r2SCAN meta-GGA gives Ba4ScRe2O12 (R-3m) a nearest-neighbour Re–O distance of 1.83 Å, a nearest-neighbour Sc–O distance of 2.12 Å and a nearest-neighbour Ba–O distance of 2.79 Å. r2SCAN meta-GGA predicts that Sc2RuCuGa4 (Amm2) has a nearest-neighbour Cu–Ga distance of 2.49 Å, a nearest-neighbour Ru–Ga distance of 2.54 Å, a nearest-neighbour Sc–Ru distance of 2.76 Å and a nearest-neighbour Sc–Cu distance of 2.79 Å.